Calculated properties

Within r2SCAN on HSE06 geometries, a complex of an Au substitutional and an interstitial Cr atom in diamond cubic Si (charge 0, spin 3/2, about C3v symmetry, nucleus: Si with 4 Si at 2.32 to 2.36 Å, 6.0 Å from the atom with the most spin, mean of 3 alike) (remark: may be spin-contaminated; sensitive to the k-mesh; the isotropic part lacks core polarization) is found to have an isotropic ²⁹Si hyperfine coupling a of 3.79 MHz and an axial ²⁹Si hyperfine coupling b (A∥ = a + 2b) of 0.73 MHz. Within PBEsol on HSE06 geometries, Be on Si's site next to Be on Si's site in 4H-SiC (P63mc) (4H polytype, charge -1, spin 1/2, on the hexagonal site of Si and the hexagonal site of Si, about C1 symmetry, nucleus: Si with 4 C at 1.84 to 1.93 Å, 1.87 Å from the atom with the most spin) (remark: the isotropic part lacks core polarization) is found to have an isotropic ²⁹Si hyperfine coupling a of 14.1 MHz and an axial ²⁹Si hyperfine coupling b (A∥ = a + 2b) of -0.62 MHz. Hf on Si's site next to Mg on Si's site in β-Si3N4 (P63/m) (charge -1, spin 1/2, about Cs symmetry, nucleus: Si with 4 N at 1.69 to 1.72 Å, 1.69 Å from the atom with the most spin) was studied in r2SCAN on HSE06 geometries (remark: the isotropic part lacks core polarization), where its isotropic ²⁹Si hyperfine coupling a equals 27.7 MHz and its axial ²⁹Si hyperfine coupling b (A∥ = a + 2b) equals 0.46 MHz. Within DD-PBE0 on HSE06 geometries, B on Si's site next to interstitial K in α-quartz SiO2 (P3221) (charge +1, spin 1/2, about C1 symmetry, nucleus: Si with 4 O at 1.59 to 1.65 Å, 1.65 Å from the atom with the most spin) (remark: the isotropic part lacks core polarization) is found to have an isotropic ²⁹Si hyperfine coupling a of 36.9 MHz and an axial ²⁹Si hyperfine coupling b (A∥ = a + 2b) of -0.77 MHz. Fe on Hf's site in HfSiO4 (I41/amd) (charge -2, spin 2, about D2d symmetry, nucleus: Si with 4 O at 1.60 to 1.64 Å, 2.99 Å from the atom with the most spin, mean of 2 alike) was studied in PBEsol on HSE06 geometries (remark: the isotropic part lacks core polarization), where its isotropic ²⁹Si hyperfine coupling a equals 0.50 MHz and its axial ²⁹Si hyperfine coupling b (A∥ = a + 2b) equals -0.54 MHz. Within PBEsol on HSE06 geometries, Ag on Si's site in zinc-blende SiGe (F-43m) (an ordered alloy, charge -2, spin 1/2, about C1 symmetry, nucleus: Si with 4 Ge at 2.39 to 2.41 Å, 6.06 Å from the atom with the most spin) (remark: the isotropic part lacks core polarization) is found to have an isotropic ²⁹Si hyperfine coupling a of -13.8 MHz and an axial ²⁹Si hyperfine coupling b (A∥ = a + 2b) of -2.87 MHz. Within DD-PBE0 on HSE06 geometries, a complex of C incorporated on the N sublattice and C incorporated on the N sublattice in orthorhombic Si2N2O (Cmc2_1, no. 36) (charge 0, spin 1, about C1 symmetry, nucleus: Si with 1 O at 1.63 Å, 2 N at 1.72 to 1.73 Å and 1 C at 1.81 Å, 1.81 Å from the atom with the most spin) (remark: the isotropic part lacks core polarization) is found to have an isotropic ²⁹Si hyperfine coupling a of 17.8 MHz and an axial ²⁹Si hyperfine coupling b (A∥ = a + 2b) of 0.62 MHz.